Calculated properties

[DFT-PBE] wurtzite ZnS (P63mc), -1% biaxial strain in the (0001) plane: E_strain = 2.023 meV/atom, direction-averaged in-plane stress σ_ip (positive for tension) = -1.478 GPa